ωB97M-V/C-PCM//B3LYP-D4 gives the aqueous cleavage of the Si-N bond of Si(NHSiH3)(OH)2-NHSiH3 (a cluster model of silicon nitride) by HF with H3PO4 (3 further explicit waters, etchant at 1 mol/L, its parts already together, associative path) (remark: this method missed its lab check) a G$_{rel}$ of the reactant complex (RC) at 25 °C, with the infinitely separated reactants set to zero of 20.7 kJ/mol, a ΔG‡(TS1) vs. separated reactants (Si–F formation + H transfer, 25 °C) of 38.9 kJ/mol, a ΔG(INT) vs. separated reactants (adduct, 25 °C) of 6.0 kJ/mol, a G$_{rel}$(TS2) at 25 °C (Si–N bond rupture, isolated reactants = 0) of 7.2 kJ/mol and a relative Gibbs energy of the post-reaction complex (25 °C, separated reactants as zero) of -47.9 kJ/mol.
ωB97M-V/C-PCM//B3LYP-D4 gives Si–Ge bond cleavage in SiH$_2$(GeH$_3$)-GeH$_3$ (a cluster model of SiGe) by OH⁻ in aqueous solution (microsolvated with 1 extra H2O, 1 mol·L⁻¹ etchant, associative (via adduct)) (remark: this method missed its lab check; with so few waters the separated reactants lie too high, so the etchant seems too reactive) a G$_{rel}$ of the reactant complex (RC) at 25 °C, with the infinitely separated reactants set to zero of 31.7 kJ/mol, a Gibbs free energy of the first transition state (Si-O bond formation) relative to the separated reactants at 25 °C of 23.9 kJ/mol, a G(first intermediate, adduct) − G(separated reactants) at 25 °C of -36.5 kJ/mol, a G$_{rel}$(TS2) at 25 °C (Si–Ge bond rupture, isolated reactants = 0) of -12.9 kJ/mol, a G(INT2) − G(separated reactants) at 25 °C (bond broken, new group on the center) of -44.5 kJ/mol and a TS3 free energy referenced to the free reactants (H transfer, 25 °C) of -28.5 kJ/mol.
r²SCAN-D4/SMD//B3LYP-D4 gives the aqueous-phase reaction of H2O with SiH$_2$(SiH$_3$)-SiH$_3$ (Si cluster model) that breaks the Si-Si bond (no added explicit water, 1 mol L⁻¹ etchant, direct reaction path bypassing any adduct) (remark: this method missed its lab check) a G$_{rel}$ of the reactant complex (RC) at 25 °C, with the infinitely separated reactants set to zero of 11.2 kJ/mol, a Gibbs energy of the transition state relative to the separated reactants (Si-O forming, Si-Si breaking and H transfer, 25 °C) of 175.7 kJ/mol and a relative Gibbs energy of the post-reaction complex (25 °C, separated reactants as zero) of -39.4 kJ/mol.
r²SCAN-D4/SMD//B3LYP-D4 gives the aqueous cleavage of the Si-O bond of Si(OH)3-OAl(OH)3⁻ (a cluster model of a silicate of Al) by water (helped by H3PO4) (1 M etchant, 3 more waters treated explicitly, associative channel) (remark: this method missed its lab check; includes the metal's uptake of water; the metal may hold too few waters; forms with a further bridge, which can be much lower, were left out) a G$_{rel}$ of the reactant complex (RC) at 25 °C, with the infinitely separated reactants set to zero of -24.2 kJ/mol and a relative Gibbs energy of the post-reaction complex (25 °C, separated reactants as zero) of -19.2 kJ/mol.
r²SCAN-D4/SMD//B3LYP-D4 gives the aqueous cleavage of the Sn-N bond of SnF3-NHSn(OH)3 (a cluster model of the oxidised surface of a nitride of Sn) by HCl (3 further explicit waters, etchant at 1 mol/L, its parts already together, a path on which the metal first binds the new group) (remark: this method missed its lab check; includes the metal's uptake of water; the metal may hold too few waters; forms with a further bridge, which can be much lower, were left out) a G$_{rel}$ of the reactant complex (RC) at 25 °C, with the infinitely separated reactants set to zero of -170.5 kJ/mol, a Gibbs free energy of the first transition state (Sn-Cl bond formation) relative to the separated reactants at 25 °C of -134.7 kJ/mol, a Gibbs energy with respect to the infinitely separated reactants of the intermediate with the bond intact and a new group other than water coordinated to the metal at 25 °C of -221.4 kJ/mol and a relative Gibbs energy of the post-reaction complex (25 °C, separated reactants as zero) of -226.0 kJ/mol.
ωB97M-V/SMD//B3LYP-D4 gives the aqueous cleavage of the Hf-O bond of HfF3-OHf(OH)3 (a cluster model of HfO2) by acid hydrolysis with H3O⁺ (3 further explicit waters, etchant at 1 mol/L, hydrolysis) (remark: this method missed its lab check; includes the metal's uptake of water; the metal may hold too few waters; forms with a further bridge, which can be much lower, were left out) a G$_{rel}$ of the reactant complex (RC) at 25 °C, with the infinitely separated reactants set to zero of -155.4 kJ/mol, a Gibbs energy of activation Δ‡G from separated reactants (hafnium–oxygen bond cleavage, T = 25 °C) of -83.4 kJ/mol and a relative Gibbs energy of the post-reaction complex (25 °C, separated reactants as zero) of -108.1 kJ/mol.
PBE0-D3(BJ)/SMD//B3LYP-D4 predicts that the aqueous cleavage of the Si-N bond of Si(NH2)2(OH)-N(SiH3)2 (a cluster model of silicon nitride) by HF2⁻ with NH4⁺ (3 further explicit waters, etchant at 1 mol/L, its parts already together, associative path) (remark: this method missed its lab check) has a G$_{rel}$ of the reactant complex (RC) at 25 °C, with the infinitely separated reactants set to zero of -1.1 kJ/mol, a Gibbs free energy of the first transition state (Si-F bond formation) relative to the separated reactants at 25 °C of 30.7 kJ/mol, a G(first intermediate, adduct) − G(separated reactants) at 25 °C of -20.0 kJ/mol, a relative Gibbs energy of TS2 (2 H transfers, 25 °C, separated reactants = 0) of 14.5 kJ/mol, a Gibbs free energy change from the separated reactants to the second intermediate, an adduct, at 25 °C of -22.7 kJ/mol and a ΔG‡ for Si-F bond formation via TS3 measured from the separated reactants at 25 °C of 20.5 kJ/mol.
r²SCAN-D4/SMD//B3LYP-D4 gives the aqueous oxidation of the Ge-Ge bond of GeH(GeH3)2-GeH3 (a cluster model of germanium) by peracetic acid with HF (3 further explicit waters, etchant at 1 mol/L, its parts already together, one-step oxidation) (remark: this method missed its lab check) a G$_{rel}$ of the reactant complex (RC) at 25 °C, with the infinitely separated reactants set to zero of 19.3 kJ/mol, a ΔG‡ relative to separated reactants for 2 Ge-O bonds forming, Ge-Ge bond breaking, O-O bond breaking and H transfer, 25 °C of 95.1 kJ/mol and a relative Gibbs energy of the post-reaction complex (25 °C, separated reactants as zero) of -320.5 kJ/mol.
ωB97M-V/C-PCM//B3LYP-D4 predicts that the aqueous cleavage of the Si-N bond of SiF3-NHSi(CH3)3 (a cluster model of SiCN) by acid hydrolysis with H3O⁺ (3 further explicit waters, etchant at 1 mol/L, associative path) (remark: this method missed its lab check; probably too high, as the hydronium must stay beside the bond) has a G$_{rel}$ of the reactant complex (RC) at 25 °C, with the infinitely separated reactants set to zero of 42.1 kJ/mol, a G(first intermediate, adduct) − G(separated reactants) at 25 °C of 65.7 kJ/mol, a Gibbs free energy change from the separated reactants to the second intermediate, an adduct, at 25 °C of 15.7 kJ/mol, a TS3 free energy referenced to the free reactants (H transfer, 25 °C) of 17.4 kJ/mol, a free energy of adduct intermediate IM3 with respect to the isolated reactants at 25 °C of 11.6 kJ/mol and a Gibbs free energy of TS4 (Si–N cleavage and H transfer) relative to the separated reactants at 25 °C of 47.6 kJ/mol.
PBE0-D3(BJ)/SMD//B3LYP-D4 predicts that Si–N bond cleavage in Si(NH$_2$)F$_2$-N(SiH$_3$)$_2$ (a silicon nitride cluster model) by OH⁻ with N(CH$_3$)$_4$⁺ in aqueous solution (3 additional explicit water molecules, 1 M preassociated etchant, associative pathway) (remark: this method missed its lab check) has a G$_{rel}$ of the reactant complex (RC) at 25 °C, with the infinitely separated reactants set to zero of 23.7 kJ/mol, a ΔG‡(TS1) vs. separated reactants (Si–O formation + H transfer, 25 °C) of 41.9 kJ/mol, a G(first intermediate, adduct) − G(separated reactants) at 25 °C of -49.8 kJ/mol, a relative Gibbs energy of TS2 at 25 °C (forming Si–O bond, 2 H transfers, separated reactants = 0) of 16.5 kJ/mol, a Gibbs free energy change from the separated reactants to the second intermediate, an adduct, at 25 °C of -44.5 kJ/mol and a free energy of adduct intermediate IM3 with respect to the isolated reactants at 25 °C of 4.6 kJ/mol.
r²SCAN-D4/SMD//B3LYP-D4 gives the aqueous cleavage of the Si-N bond of Si(NHSiH$_3$)$_2$F-NHSiH$_3$ (a cluster model of silicon nitride) by acetic acid (1 M etchant, 3 more waters treated explicitly, associative channel) (remark: this method missed its lab check) a G$_{rel}$ of the reactant complex (RC) at 25 °C, with the infinitely separated reactants set to zero of 24.1 kJ/mol, a Gibbs free energy of the first transition state (Si-O bond formation) relative to the separated reactants at 25 °C of 50.8 kJ/mol, a ΔG(INT) vs. separated reactants (adduct, 25 °C) of 24.4 kJ/mol, a G$_{rel}$(TS2) at 25 °C (Si–N bond rupture, isolated reactants = 0) of 42.9 kJ/mol and a relative Gibbs energy of the post-reaction complex (25 °C, separated reactants as zero) of -13.1 kJ/mol.
LC-ωPBE-D3(BJ)/SMD//B3LYP-D4 gives the NH$_3$-mediated oxidation of the Ge-H linkage of cluster GeH(SiH$_3$)$_2$-H (SiGe model) by H$_2$O$_2$ in H2O (microsolvated by 3 additional waters, 1 M etchant with its components preassociated, oxidation in a single step) (remark: this method missed its lab check) a G$_{rel}$ of the reactant complex (RC) at 25 °C, with the infinitely separated reactants set to zero of 27.3 kJ/mol, a ΔG‡ relative to separated reactants for Ge-O bond formation, H-O bond formation, Ge-H bond breaking, O-O bond breaking and H transfer, 25 °C of 173.5 kJ/mol and a relative Gibbs energy of the post-reaction complex (25 °C, separated reactants as zero) of -330.3 kJ/mol.
r²SCAN-D4/SMD//B3LYP-D4 gives HF attack on a Si(GeH$_3$)(OH)$_2$-GeH$_3$ cluster representing SiGe with Si–Ge bond rupture in aqueous medium (1 M etchant, 2 more waters treated explicitly, associative channel) (remark: this method missed its lab check) a G$_{rel}$ of the reactant complex (RC) at 25 °C, with the infinitely separated reactants set to zero of 13.2 kJ/mol, a ΔG‡(TS1) relative to separated reactants (Si–F formation + 2 H transfers, 25 °C) of 49.2 kJ/mol, a G(first intermediate, adduct) − G(separated reactants) at 25 °C of 42.8 kJ/mol, a G$_{rel}$(TS2) at 25 °C (Si–Ge bond rupture, isolated reactants = 0) of 56.7 kJ/mol, a G(INT2) − G(separated reactants) at 25 °C (bond broken, new group on the center) of 44.2 kJ/mol and a relative Gibbs energy of the post-reaction complex (25 °C, separated reactants as zero) of -95.1 kJ/mol.
r²SCAN-D4/SMD//B3LYP-D4 predicts that the aqueous cleavage of the Ga-O bond of Ga(OH)2(H2O)-OIn(OH)2(H2O) (a cluster model of an oxide of In, Ga, Zn or Sn, such as IGZO or ITO) by HF with H3O⁺ (1 M pre-complexed etchant, +3 explicit H2O, new metal-ligand bond forms first) (remark: this method missed its lab check; includes the metal's uptake of water; the metal may hold too few waters; forms with a further bridge, which can be much lower, were left out) has a G$_{rel}$ of the reactant complex (RC) at 25 °C, with the infinitely separated reactants set to zero of -117.7 kJ/mol, a Gibbs free energy of the first transition state (Ga-F bond formation) relative to the separated reactants at 25 °C of -92.2 kJ/mol, a Gibbs energy with respect to the infinitely separated reactants of the intermediate with the bond intact and a new group other than water coordinated to the metal at 25 °C of -116.8 kJ/mol, a G$_{rel}$(TS2) at 25 °C (Ga–O bond rupture, isolated reactants = 0) of -86.8 kJ/mol and a relative Gibbs energy of the post-reaction complex (25 °C, separated reactants as zero) of -109.2 kJ/mol.
LC-ωPBE-D3(BJ)/SMD//B3LYP-D4 predicts that aqueous-phase Si–O bond breaking by OH⁻ in the Si(OH)$_3$-OC$_2$H$_5$ cluster modelling deposited SiO$_2$ (1 M etchant, 3 more waters treated explicitly, associative channel) (remark: this method missed its lab check) has a G$_{rel}$ of the reactant complex (RC) at 25 °C, with the infinitely separated reactants set to zero of -1.1 kJ/mol, a Gibbs free energy of the first transition state (Si-O bond formation) relative to the separated reactants at 25 °C of 48.9 kJ/mol, a ΔG(INT) vs. separated reactants (adduct, 25 °C) of 20.3 kJ/mol, a G$_{rel}$(TS2) at 25 °C (Si–O bond rupture, isolated reactants = 0) of 45.4 kJ/mol and a relative Gibbs energy of the post-reaction complex (25 °C, separated reactants as zero) of -7.9 kJ/mol.
ωB97M-V/C-PCM//B3LYP-D4 gives Zr–O bond cleavage in Zr(OH)$_2$F-OZr(OH)$_3$ (a cluster model of ZrO$_2$) by OH⁻ in aqueous solution (3 additional explicit water molecules, 1 M etchant, hydrolysis) (remark: this method missed its lab check; includes the metal's uptake of water; the metal may hold too few waters; forms with a further bridge, which can be much lower, were left out) a G$_{rel}$ of the reactant complex (RC) at 25 °C, with the infinitely separated reactants set to zero of -196.1 kJ/mol and a Gibbs energy of activation Δ‡G from separated reactants (zirconium–oxygen bond cleavage, T = 25 °C) of -137.3 kJ/mol.
ωB97M-V/SMD//B3LYP-D4 predicts that the aqueous cleavage of the Si-As bond of SiH2(OH)-AsH2 (a cluster model of arsenic-doped silicon) by HF2⁻ with NH4⁺ (3 further explicit waters, etchant at 1 mol/L, its parts already together, associative path) (remark: this method missed its lab check) has a G$_{rel}$ of the reactant complex (RC) at 25 °C, with the infinitely separated reactants set to zero of 27.4 kJ/mol, a ΔG‡(TS1) vs. separated reactants (Si–F formation + H transfer, 25 °C) of 51.5 kJ/mol, a ΔG(INT) vs. separated reactants (adduct, 25 °C) of 39.3 kJ/mol and a relative Gibbs energy of the post-reaction complex (25 °C, separated reactants as zero) of -77.6 kJ/mol.
LC-ωPBE-D3(BJ)/SMD//B3LYP-D4 gives Si–N bond cleavage in water of the SiON model cluster Si(OSiH$_3$)$_3$–NHSiH$_3$ by F⁻ accompanied by NH$_4$⁺ (3 additional explicit water molecules, 1 M preassociated etchant, associative pathway) (remark: this method missed its lab check) a G$_{rel}$ of the reactant complex (RC) at 25 °C, with the infinitely separated reactants set to zero of 33.1 kJ/mol, a Gibbs free energy of the first transition state (Si-F bond formation) relative to the separated reactants at 25 °C of 45.9 kJ/mol, a G(first intermediate, adduct) − G(separated reactants) at 25 °C of 24.7 kJ/mol, a ΔG‡(TS2, H transfer) measured from the separated reactants at 25 °C of 53.1 kJ/mol, a Gibbs free energy change from the separated reactants to the second intermediate, an adduct, at 25 °C of 28.3 kJ/mol and a ΔG(TS3, Si–N cleavage) vs. separated reactants at 25 °C of 53.0 kJ/mol.
LC-ωPBE-D3(BJ)/SMD//B3LYP-D4 gives the aqueous oxidation of the Si-Si bond of Si(NH2)3-SiH3 (a cluster model of silicon-rich nitride) by H2O2 (3 additional explicit water molecules, 1 M etchant, stepwise oxidation) (remark: this method missed its lab check) a G$_{rel}$ of the reactant complex (RC) at 25 °C, with the infinitely separated reactants set to zero of 11.3 kJ/mol, a Gibbs free energy of the first transition state (Si-O bond formation) relative to the separated reactants at 25 °C of 48.3 kJ/mol, a ΔG(INT) vs. separated reactants (adduct, 25 °C) of -7.3 kJ/mol, a Gibbs free energy of TS2 (Si–O bond formation, Si–Si and O–O bond cleavage) relative to the separated reactants at 25 °C of 55.6 kJ/mol and a relative Gibbs energy of the post-reaction complex (25 °C, separated reactants as zero) of -574.5 kJ/mol.
r²SCAN-D4/SMD//B3LYP-D4 predicts that the rupture of the Zr–O linkage of ZrF$_3$–OSi(OH)$_3$ (a molecular model of zirconium silicate) on reaction with HF in water (3 additional explicit H₂O, etchant at 1 mol L⁻¹, path starting with binding of the new group at the metal center) (remark: this method missed its lab check; includes the metal's uptake of water; the metal may hold too few waters; forms with a further bridge, which can be much lower, were left out) has a G$_{rel}$ of the reactant complex (RC) at 25 °C, with the infinitely separated reactants set to zero of -68.8 kJ/mol, a ΔG‡(TS1) vs. separated reactants (Zr–F formation + H transfer, 25 °C) of -32.9 kJ/mol, a ΔG(INT1) at 25 °C relative to separated reactants (scissile bond intact, incoming non-water ligand coordinated to the metal) of -78.1 kJ/mol, a ΔG‡(TS2, H transfer) measured from the separated reactants at 25 °C of -80.4 kJ/mol, a G(INT2) − G(separated reactants) at 25 °C (bond intact, new non-aqua ligand on the metal) of -78.4 kJ/mol and a ΔG(TS3, Zr–O cleavage) vs. separated reactants at 25 °C of -57.4 kJ/mol.
LC-ωPBE-D3(BJ)/SMD//B3LYP-D4 predicts that the aqueous cleavage of the Zr-O bond of Zr(OH)3-OZr(OH)3 (a cluster model of ZrO2) by HF2⁻ (4 further explicit waters, etchant at 1 mol/L, a path on which the metal first binds the new group) (remark: this method missed its lab check; includes the metal's uptake of water; the metal may hold too few waters; forms with a further bridge, which can be much lower, were left out) has a G$_{rel}$ of the reactant complex (RC) at 25 °C, with the infinitely separated reactants set to zero of -89.5 kJ/mol, a Gibbs free energy of the first transition state (Zr-F bond formation) relative to the separated reactants at 25 °C of -57.2 kJ/mol, a ΔG(INT1) at 25 °C relative to separated reactants (scissile bond intact, incoming non-water ligand coordinated to the metal) of -121.2 kJ/mol, a free energy of the second transition state with respect to the isolated reactants, Zr–F bond making and Zr–O bond breaking, 25 °C of -92.8 kJ/mol, a G(INT2) − G(separated reactants) at 25 °C (bond intact, new non-aqua ligand on the metal) of -154.5 kJ/mol and a Gibbs energy of the third transition state relative to the separated reactants (Zr-O forms and Zr-O breaks, 25 °C) of -96.1 kJ/mol.
ωB97M-V/SMD//B3LYP-D4 predicts that water attack on SiH$_3$-OH with Si–O bond rupture under aqueous conditions (associative route in pure H₂O, 3 explicit waters in addition to the reactants) (remark: this method missed its lab check) has a G$_{rel}$ of the reactant complex (RC) at 25 °C, with the infinitely separated reactants set to zero of 12.1 kJ/mol, a ΔG(INT) vs. separated reactants (adduct, 25 °C) of 94.6 kJ/mol and a relative Gibbs energy of the post-reaction complex (25 °C, separated reactants as zero) of 12.0 kJ/mol.
LC-ωPBE-D3(BJ)/SMD//B3LYP-D4 gives NH$_3$-mediated hydrolytic cleavage of the Si–Si bond of the silicon model cluster Si(SiH$_3$)$_2$(OH)-SiH$_3$ in water (with 3 extra water molecules treated explicitly, 1 mol L⁻¹ etchant, direct pathway involving no adduct) (remark: this method missed its lab check) a G$_{rel}$ of the reactant complex (RC) at 25 °C, with the infinitely separated reactants set to zero of 16.5 kJ/mol, a Gibbs energy change ΔG at 25 °C on going from the separate reactants to the first transition state (in which Si–O forms, Si–Si breaks and H is transferred) of 68.7 kJ/mol, a G$_{rel}$ of the intermediate after bond scission and attachment of a new group to the center (25 °C, reference: separated reactants) of 56.5 kJ/mol, a ΔG‡(TS2, H transfer) measured from the separated reactants at 25 °C of 53.9 kJ/mol and a relative Gibbs energy of the post-reaction complex (25 °C, separated reactants as zero) of -67.3 kJ/mol.
PBE0-D3(BJ)/SMD//B3LYP-D4 predicts that the aqueous oxidation of the Si-Ge bond of SiH3-GeH3 (a cluster model of SiGe) by H2O2 with F⁻ (3 further explicit waters, etchant at 1 mol/L, its parts already together, multistep oxidation) (remark: this method missed its lab check) has a G$_{rel}$ of the reactant complex (RC) at 25 °C, with the infinitely separated reactants set to zero of 23.2 kJ/mol, a ΔG‡(TS1) relative to separated reactants (Si–O formation + 2 H transfers, 25 °C) of 71.9 kJ/mol, a ΔG(INT) vs. separated reactants (adduct, 25 °C) of 66.9 kJ/mol, a ΔG(TS2) vs. separated reactants (Ge–O forming, Si–Ge and O–O breaking, H transfer, 25 °C) of 91.0 kJ/mol and a relative Gibbs energy of the post-reaction complex (25 °C, separated reactants as zero) of -380.4 kJ/mol.